monoclinic Ba3Bi4Sc2 (space group C2/m) was studied in r²SCAN+rVV10, where its absorptive part of the interband relative permittivity at 3 eV equals 9.7 and its absorptive part of the interband relative permittivity at 5 eV equals 8.1.
monoclinic MgPdPt4 (space group P21/m) was studied in r2SCAN, where its absorptive part of the interband relative permittivity at 3 eV equals 12 and its absorptive part of the interband relative permittivity at 5 eV equals 5.0.